{"compound": "baddeleyite-type hafnium(IV) oxide", "system": "Os incorporated on the Hf sublattice (OsHf), charge +1, spin 3/2, about C1 symmetry, nucleus: O with 3 Hf at 2.06 to 2.13 Å, 2.77 Å from the atom with the most spin", "method": "DD-PBE0 on HSE06 geometries", "isotropic ¹⁷O hyperfine constant A_iso [MHz]": -4.33, "electron–nuclear dipolar coupling constant T for ¹⁷O (A∥ = A_iso + 2T) [MHz]": -1.99, "C_Q(¹⁷O) [MHz]": 1.73, "site spin magnetisation (Voronoi-cell integration) [electrons]": 0.035}
{"compound": "Al-site Mg at the [11̄0] symmetric tilt Σ3 (111) grain boundary in CsCl-type NiAl", "system": "most stable site, one solute atom per 0.57 nm²", "method": "r2SCAN", "closest Mg-Ni separation at the solute atom [Å]": 2.65, "closest Mg-Al separation at the solute atom [Å]": 2.93, "Bader partial charge of the Mg impurity atom [e]": 1.60, "V_Vor(Mg solute) [Å^3]": 14.5}
{"compound": "MoBr₄* → MoBr₃* + Br* on Mo(110) precovered with 10.7 CO/nm²", "system": "1.12 nm² cell", "method": "rev-vdW-DF2", "remark": "this method missed its lab check on clean surfaces' barriers; it may split as it lands; a ligand has nearly left the adsorbed molecule", "transition-state energy relative to the adsorbed reactant [eV]": 0.33}
{"compound": "pristine Ru(0001)", "system": "band of the bend of CH bonded to two C and Ru (the 6th highest in wavenumber of 6 such; 3 modes per cell) at the reacting site before the step C5H5* → C5H4* + H* (earlier: Cp is adsorbed alone), 1.0 nm² cell", "method": "r2SCAN+rVV10", "remark": "such values missed their lab check in r2SCAN+rVV10", "ω_harm (intensity-weighted mean) [cm⁻¹]": 747, "harmonic frequency ω of the deuterated analog (D for H) [cm⁻¹]": 555}
{"compound": "α-cristobalite SiO₂(101) surface with 4.9 single silanol groups per nm²", "system": "Si atom (in a molecule with no bond to the surface; bonded to 3 H and N) of intact adsorbed SiH3(NEt2), coverage 0.61 per nm²", "method": "HSE06 ΔSCF on r2SCAN+rVV10 geometries", "remark": "its lab check passed, but had no case like this", "Si 2p3/2 binding energy (referenced to the vacuum level of the adsorbate-free surface, calibrated to one measured line) [eV]": 106.85, "ΔBE(Si 2p3/2) vs. the substrate peak [eV]": -1.84}
{"compound": "(2×2)-O_fcc/Ir(111) at θ_O = 0.25", "system": "Ru atom (in C7H9Ru; bonded to 5 C, and to O and 3 Ir of the surface) of the adsorbed product of the step Ru(EtCp)2 → Ru(EtCp)* + EtCp*, coverage 0.98 per nm²", "method": "PBEsol ΔSCF on r2SCAN+rVV10 geometries", "remark": "not checked against measurements; the product may have lower forms; less sure for a transition metal in a compound", "core-level Ru 3d5/2 binding-energy shift (relative to Ru bonded to 10 C in gaseous Ru(EtCp)2, after adding the adsorbate-free surface's work function) [eV]": 0.23}
{"compound": "amorphous In-Zn oxide (In:Zn = 2:1)", "system": "O atom (bonded to 2 In and 1 Zn; 2.91 Å from the defect) at an O vacancy (charge 0; the missing O was bonded to 3 In and 1 Zn; nearest metals Zn at 1.8 Å, In at 1.8 Å, In at 2.5 Å, In at 2.7 Å and Zn at 3.8 Å)", "method": "r2SCAN", "remark": "such values missed their lab check; a learned potential made the glass", "¹⁷O quadrupole coupling constant (C_Q) [MHz]": 5.45, "EFG asymmetry parameter η": 0.80}
{"compound": "RhCl(CO)₂* → Rh(CO)₂* + Cl* on Rh(111) precovered with 15.9 Zn/nm²", "system": "1.01 nm² cell", "method": "RPBE//rev-vdW-DF2", "remark": "it may split as it lands", "transition-state energy relative to the adsorbed reactant [eV]": 0.03}
{"compound": "chlorinated α-Al₂O₃ (0001) surface with 5.1 terminal Cl and 5.1 bridging OH groups per square nanometre", "system": "reaction O-H* + AlMe2(OiPr) → O-AlMe(OiPr)* + CH4 (first ligand exchange), 1.37 nm² cell", "method": "RPBE//r2SCAN+rVV10", "remark": "not checked against measurements", "adsorption energy prior to reaction, negative for binding [eV]": 0.70, "ΔE_rxn from the separated reactants to the separated products [eV]": -0.31, "energy of the separated products relative to the separated reactants, at the best site found [eV]": -0.54, "E_rxn with the gaseous product still adsorbed, relative to the separated reactants [eV]": -0.25, "E_des (product) [eV]": -0.05}
{"compound": "(NH₂ + H)/Si(100)-(2×1) (one pair per dimer, all NH₂ on one side of the row)", "system": "surface Si atom (bonded to 3 Si, and to Ru of the adsorbate; 3.2 Å below the adsorbate-free surface's top heavy atom) beside reacted RuO4 (split into ORu (on Si) and 3 × O (on Si)), coverage 0.85 per nm²", "method": "HSE06 ΔSCF on r2SCAN+rVV10 geometries", "remark": "its lab check passed, but had no case like this; other products may be lower", "Si 2p3/2 binding energy (referenced to the vacuum level of the adsorbate-free surface, calibrated to one measured line) [eV]": 102.92, "ΔBE(Si 2p3/2) vs. the substrate peak [eV]": -0.44}
{"compound": "a-In-Zn-O (cation ratio In:Zn = 1:2)", "system": "O atom (bonded to 1 In and 4 Zn; to 1 In and 3 Zn without the defect; 3.31 Å from the defect) at an O vacancy (charge 0; the missing O was bonded to 5 Zn; nearest metals Zn at 1.7 Å, Zn at 1.8 Å, Zn at 2.0 Å, Zn at 2.1 Å and Zn at 2.5 Å)", "method": "r2SCAN", "remark": "such values missed their lab check; a learned potential made the glass; it may ionize in a larger cell", "¹⁷O quadrupole coupling constant (C_Q) [MHz]": 1.64, "EFG asymmetry parameter η": 0.86}
{"compound": "amorphous In-Ga-Zn oxide (In:Ga:Zn = 1:4:1)", "system": "O atom (bonded to 2 Ga and 1 Zn; 3.09 Å from the defect) at interstitial H (charge -1; as H on metal; nearest metals Ga at 1.6 Å, Zn at 1.8 Å, Ga at 2.8 Å, Ga at 2.9 Å and Ga at 3.0 Å)", "method": "LAK on r2SCAN geometries", "remark": "such values missed their lab check; a learned potential made the glass; usually not the lowest form at this charge", "¹⁷O quadrupole coupling constant (C_Q) [MHz]": 5.41}
{"compound": "wurtzite aluminium nitride", "system": "Ag incorporated on the Al sublattice (AgAl), charge 0, spin 1, about C1 symmetry, nucleus: Al with 4 N at 1.88 to 1.90 Å, 4.6 Å from the atom with the most spin", "method": "PBEsol on HSE06 geometries", "remark": "the isotropic part lacks core polarization", "²⁷Al isotropic hyperfine coupling constant [MHz]": -6.25, "axial part b of the aluminum-27 hyperfine interaction (A∥ = A_iso + 2b) [MHz]": 0.31}